First-principles data

Compound  Symmetry  Case  Theory  Remark  Result  measured
BAs  Fmm2  freestanding sheet, 1 layer  HSE06  -  calculated band gap 1.20 eV  bulk BAs (zincblende, F-43m): band gap = 1.82 eV
TiTaSi4  P21/m  neutral Ti vacancy, 24-atom cell  PBE+rVV10L  -  density of states within about 0.4 eV of the Fermi level 0.303 states/eV per atom  -
Ga2AlP2As  P3m1  -  PBEsol  -  mean electron effective mass 0.36 m_e  -
TaNbWSe4S2  Cm  -  r²SCAN+D3(BJ)-ATM  doubtful: the average over energy may be far from the value at the Fermi level itself, and can even change the other way  density of states within about 0.4 eV of the Fermi level 0.315 states/eV per atom  -
MoSTe  R3m  freestanding sheet, 1 layer  r²SCAN+rVV10  doubtful  electron affinity 4.95 eV  -
Na3Au  Fm-3m  -  PBEsol  doubtful: the cell and its end members may not have kept one structure  energy of mixing from Au and Na in the Im-3m structure -140.4 meV/atom  -
BiSb3Te6  Cm  point defect Ti_Sb (site 2 of 3), 1 in 9  r2SCAN  -  net spin moment of the cell 1 μB; largest spin moment on one atom 0.941 μB  -
ZrMoN2  P-6m2  -  PET-OMat-S (machine-learned potential)  -  shear modulus (Hill average) 115.9 GPa; Young's modulus (Hill average) 303.5 GPa; elastic constant C11 409.5 GPa; elastic constant C12 179.8 GPa; elastic constant C13 193.6 GPa; elastic constant C33 430.2 GPa  -
KNi2S2  I4/mmm  (101) facet, 11.0 Å film  r2SCAN  -  net magnetic moment 0.39 μB/atom  -
InAl3P4  Cm  -  SevenNet-l3i5 (machine-learned potential)  -  volume 22.2 Å³/atom  -
HfSiO4  I41/amd  (110) surface, 9.4 Å film  PBE  -  surface energy 1.20 J/m2  -
GeAsSe  Pnna  freestanding sheet, 2 layers  LDA  -  ionization energy 5.57 eV  -
ZrSiC2  P6_3mc  (10-10) facet, 8.5 Å film  LDA  -  electron affinity 3.22 eV  -
IrCuAl4  I422  (100) facet, 12.1 Å film  PBE  -  surface energy 1.48 J/m2  -
WMoTe2S2  -  freestanding sheet  HSE06  doubtful: it includes the strain energy of another functional's geometry  energy of mixing from WMoS4 and WMoTe4 as such sheets 14.43 meV/atom  -
RhCoAl2  P4/mmm  point defect Al_Rh^×, 32-atom cell  PBEsol  -  density of states within about 0.4 eV of the Fermi level 0.430 states/eV per atom; spin polarisation near the Fermi level 6.90 %; net spin moment of the cell 2.057 μB; largest spin moment on one atom 0.371 μB  -